r²SCAN gives an In atom (bonded to 5 O at 2.07 to 2.20 Å) in non-crystalline In-Zn oxide of metal composition In:Zn = 2:1 (defect-free, quenched sample 4) (remark: such values missed their lab check, which had only other elements; a learned potential made the glass) a C_Q (e²qQ/h) of ¹¹⁵In of 188 MHz and an electric field gradient asymmetry parameter of 0.89.